MoWSe2S2 [P-6m2], m/n superlattice, m = 4, n = 4 by PBE+D3(BJ) -> average volume per atom 18.5 Å³ per atom
Hf2GeSiO8 [Cmmm] by MACE-MPA-0 (machine-learned potential) -> Voigt–Reuss–Hill shear modulus 115.6 GPa, Young's modulus E in the Hill approximation 293.4 GPa, ω_max(Γ) of the simulation cell 802.2 cm^-1, Poisson's ratio (Hill) 0.269, polycrystalline P-wave velocity 6.943 km/s, transverse sound velocity v_t of the polycrystalline aggregate 3.901 km/s
HfSnO4 [P21/c] by DFT (PBEsol) -> E_f -2.61 eV/atom
Ga2AlInP4 [P222], 3 + 3 superlattice by DFT (PBE) -> average volume per atom 22.1 Å³ per atom
tin chloride (SnCl4) [P2/c] by r2SCAN+D3(BJ) -> E_f -1.14 eV/atom
PtNi6CuFe2Y2 [P-6m2], m/n superlattice, m = 1, n = 1 by MACE-MPA-0 (machine-learned potential) -> Voigt–Reuss–Hill shear modulus 65.25 GPa, Young's modulus E in the Hill approximation 171.4 GPa, elastic stiffness coefficient c11 230.2 GPa, elastic stiffness coefficient c12 109.0 GPa, elastic stiffness coefficient c13 104.3 GPa, elastic stiffness coefficient c33 288.3 GPa
Al2GaInAsP2Sb [Pm], m/n superlattice, m = 1, n = 1 by PET-MAD-S 1.6 (machine-learned potential) -> Voigt–Reuss–Hill shear modulus 33.61 GPa, Young's modulus E in the Hill approximation 85.70 GPa, ω_max(Γ) of the simulation cell 403.6 cm^-1, Poisson's ratio (Hill) 0.275, Vickers hardness predicted by an empirical model 5.076 GPa, polycrystalline P-wave velocity 5.064 km/s
rock-salt CsBr [Fm-3m] by DFT (PBEsol) -> ε_∞ (isotropic average) 2.652, isotropically averaged refractive index n(λ → ∞) 1.629, linear birefringence (e-ray index minus o-ray index) 0.000; vs experiment: CsBr (Pm-3m): electronic permittivity 2.78 (square of refractive index); CsBr (cubic, Pm-3m): refractive index 1.6711 (single crystal, at 2000 nm, 298 K)
W2SSe3 [P-3m1] by rVV10 -> E_f -0.56 eV/atom
palladium lead germanide (Pd2PbGe) [Pmn2_1] by LAK (remark: doubtful: it includes the strain energy of another functional's geometry) -> E_f -0.23 eV/atom
Al-W compound AlW2 [Fmmm] by DFT (PBE) -> density of states within about 0.4 eV of the Fermi energy 0.506 states/eV per atom
zinc-blende GaSb [F-43m] by DFT (PBE) -> bulk modulus B_0 45 GPa; vs experiment: bulk modulus 57 GPa (zincblende)
BiSbSe2Te, atomically thin sheet, bilayer, one layer rotated by 180°, Se directly above Se by DFT-LDA (remark: doubtful) -> electron affinity (EA) 4.95 eV
titanium molybdenum silicide (TiMoSi2) [P-6m2] by PET-OMAD-S (machine-learned potential) -> E_f -0.43 eV/atom
HfZrSiGeO8 [P2], 2 + 2 superlattice by DFT (r2SCAN) (remark: doubtful) -> electron effective mass m* 2.61 m_0
Hg4TeSSe2 [P3m1], m/n superlattice, m = 2, n = 2 by PET-OMAD-S (machine-learned potential) -> average volume per atom 29.3 Å³ per atom